Computed values

Formula	Symmetry	System	Functional	Remark	Result
gas-phase ion-pair formation e⁻ + GeCl2(NMe3) → GeCl(NMe3)⁺ + Cl⁻ + e⁻	-	-	PBE0-D3(BJ)//ωB97X-D3(BJ)	not checked against measurements	thermochemical threshold energy at 0 K 6.63 eV
α-PbO2-type TiO2 with 3 Te for Ti in 8 formula units	-	one quasi-random cell, stress-free	LDA	the same calculation in r2SCAN+rVV10 missed its lab check; the α-PbO2-type cell is partly reconstructed; these methods wrongly put other TiO2 phases below rutile; the α-PbO2-type cell's phonons weren't tested	energy relative to the rutile phase -17.1 meV per formula unit
ionizing collision of an electron with a free SI₂ molecule producing SI + I⁺ + 2e	-	-	B2GP-PLYP-D3(BJ)//ωB97X-D3(BJ)	not checked against measurements	thermochemical threshold energy at 0 K 11.82 eV
cobalt	P6₃/mmc, #194	substitutional Mn solute on the Co site at the core of a basal-slip ⟨a⟩ edge dislocation, Burgers vector 1/3⟨11-20⟩, line along ⟨1-100⟩, glide plane (0001), one defect per 8.7 Å of line	RPBE	-	distance from Mn to its nearest atom (in the bulk) 2.51 Å; Löwdin charge of Mn (in the bulk) 0.36 e
m-hafnium oxide	-	Fe_Hf, net spin 6 μB at charge +2 and 5 μB at charge +1	r2SCAN	the same atoms are lower as another defect; the spin is unsure; one charge would lose its carrier to a band; the host also self-traps holes; such energies were too low in their lab check	vertical photoionization energy (hole release from charge +2) 0.43 eV
single Ru adatom on W(110) with 0.25 ML Ta substituted into the top layer	-	-	r²SCAN+rVV10	this method missed its lab check on metal adatoms; the added element's arrangement is assumed	adsorption energy from the free atom (negative if bound) -6.734 eV
loss of one H atom from adsorbed CH₃CH(CH₃)O to the Ir(111) surface, leaving CH₃C(CH₃)O* and H*	-	-	harmonic transition-state theory on r²SCAN+rVV10//rev-vdW-DF2	the same calculation in rev-vdW-DF2 missed its lab check on barriers	log10 of the forward rate constant in s⁻¹ (200 °C) 12.0; log10 of the forward rate constant in s⁻¹ (300 °C) 12.2; log10 of the forward rate constant in s⁻¹ (400 °C) 12.4; log10 of the backward rate constant in s⁻¹ (300 °C, per site at unit coverages) 8.7
antipolar orthorhombic (Pbca) ZrO2 with Sr on 3.12% of the cation sites and compensating vacancies on 1.56% of the O sites	-	clamped to the polar phase's (111) plane at -3% biaxial strain, in its own lowest orientation, one quasi-random Zr31SrO63 cell	r²SCAN+rVV10	not checked against measurements	energy relative to the polar Pca21 film -27.3 meV per formula unit
atomic S adsorbed on α-quartz SiO2(0001) with 9.7 geminal silanols per nm²	-	coverage 0.70 per nm²	HSE06-D3//r²SCAN+rVV10	the same calculation in r2SCAN+rVV10 missed its lab check; at best metastable, as a reacted form is lower in r2SCAN+rVV10	adsorption energy (negative if bound) -0.56 eV
gaseous Rh(iPr-amd)⁺	-	doublet, cation of: (N,N'-diisopropylacetamidinato)rhodium	ωB97X-D3(BJ)	-	Rh-N distance (center to ligand) 1.924 Å; N-Rh-N angle 67 degrees
In-Ga-O in the amorphous phase (In:Ga at. ratio 1:1)	-	In atom (neighbours O at 2.14, 2.14, 2.16, 2.17, 2.23 and 2.28 Å; nearest metal In at 3.25 Å; 4.87 Å from the defect) at an O vacancy holding two H (charge +1; as H2; the missing O was bonded to 3 Ga; nearest metals Ga at 1.8 Å, Ga at 2.2 Å, Ga at 2.3 Å, Ga at 3.3 Å and In at 3.4 Å)	HSE06 on r²SCAN geometries	a learned potential made the glass; it may ionize in a larger cell; this form is never the stable one in HSE06	net s spin on the atom (in its PAW sphere) 0.008 electrons; net p spin on the atom (in its PAW sphere) 0.004 electrons; net d spin on the atom (in its PAW sphere) 0.001 electrons
CHC(O)CHCCHC adsorbate on Ru(0001)	-	-	RPBE//rev-vdW-DF2	the same calculation in rev-vdW-DF2 missed its lab check	formation energy (against CH4(g), H2O(g) and H2(g)) 8.58 eV
Hf substituting for one Si atom at a depth of 2.5 Å in Ni/Si-terminated NiSi(111)	-	axes b < a < c	r²SCAN+rVV10 on rescaled rev-vdW-DF2 geometries	the same calculation in rev-vdW-DF2 missed its lab check on pure metals	substitution energy (Hf taken from solid Hf, Si returned to solid Si) 0.16 eV; segregation energy (from the like site 4.9 Å deep, negative if this site is favored) -0.37 eV
the gas-phase reaction Ru(PhEt)(dmbd) → Ru(PhEt) + dmbd	-	PhEt: ethylbenzene, dmbd: 2,3-dimethylbutadiene	a collision-limit estimate on r²SCAN-D4//PBE0-D3(BJ)	not checked against measurements	log10 of an upper bound on the high-pressure rate constant in s⁻¹ (200 °C) -19.4; log10 of an upper bound on the high-pressure rate constant in s⁻¹ (300 °C) -12.4; log10 of an upper bound on the high-pressure rate constant in s⁻¹ (400 °C) -7.5
dissociation of adsorbed CH₃O into HCHO* and H* on Si-terminated TaSi₂(10-12)	-	-	harmonic transition-state theory on RPBE//rev-vdW-DF2	the surface itself rearranges	log10 of the backward rate constant in s⁻¹ (300 °C, per site at unit coverages) 3.6
Ta/Cu(100) (fcc) with one Ta adatom per cell	-	102 Å² surface cell	r2SCAN	-	mean Cu-Ta bond length between added atoms and the substrate 2.60 Å